Task: estimate the PBEsol at r2SCAN's lattice result for Cl substituting for O in monoclinic zirconia (charge -1, at a 3-fold site of O, C1 symmetry, atom: the defect's Cl, with 3 Zr and 8 O as neighbours).
Answer: ω_E (stiffest axis, all other atoms clamped) 419 cm^-1

Q: What does RPBE at r2SCAN's lattice give for S on O's site in α-quartz SiO2 (space group P3221) (charge +1, C1 symmetry, atom: the defect's S, with 2 Si as neighbours)?
A: The ω_E (stiffest axis, all other atoms clamped) is 396 cm^-1.